Computed values

Crystal, Space group, Case, Theory, Remark, Result
Si(110) surface with all other sites capped by H, -, "band of the Si-Si stretch of SiH3 bonded to Si (mixed with the motion of the slab's own bonds; one mode per cell) at the reacting site after the step SiH3CH3(g) → SiH3* + CH3* (at two bonded surface atoms (bare Si and bare Si)), 1.3 nm² cell", r²SCAN+rVV10, "the product may have lower forms; less sure, as it couples to atoms that were held", harmonic wavenumber 454 cm-1; harmonic wavenumber with D in place of H 442 cm-1
ZrHfO4, Pc, "N_O-Y_Zr pair, polar orthorhombic phase, Hf and Zr in alternate (001) planes, charge +3, spin 1/2, on the O site with 1 Hf and 2 Zr at a mean 2.11 Å, about C1 symmetry, nucleus: O with 2 Hf at 2.06 to 2.36 Å and 2 Zr at 2.16 to 2.22 Å, 3.5 Å from the atom with the most spin", r²SCAN on HSE06 geometries, -, net spin on the atom (in its Voronoi cell) 0.009 electrons
wurtzite AlN, P63mc, "Ge on Al's site next to Li on Al's site, in its lowest form at each charge", HSE06, the spin is unsure; not checked against measurements, "relaxation volume (charge +1, Fermi level at the valence band top) 4.8 Å³; relaxation volume (charge +1, Fermi level at the conduction band bottom) 11.8 Å³; slope of the formation energy with tensile biaxial strain in the (001) plane (charge +1, Fermi level at the valence band top) -12 meV/%; slope of the formation energy with tensile strain under uniaxial stress along [100] (charge +1, Fermi level at the valence band top, minimum over orientations) -23 meV/%; slope of the formation energy with tensile strain under uniaxial stress along [100] (charge +1, Fermi level at the valence band top, maximum over orientations) 16 meV/%"
"AlAs:Zn (F-43m, N_Zn = 6.8×10²⁰ cm⁻³, 3.12% of Al sites)", -, "periodic array of neutral dopants, at the undoped r2SCAN lattice, no spin-orbit coupling", LAK on r²SCAN geometries, the same calculation in HSE06 missed its lab check, optical effective mass of the holes 0.575 m_e; unscreened plasma energy 1.28 eV